First-principles data

crystal	space group	method	average distance from the Zr site to its 12 nearest neighbors [Å]
HfZrSiGe	Pm	DFT-PBEsol	3.039
ZrTa2IrCo8 intermetallic	Cm	DFT-PBE	2.637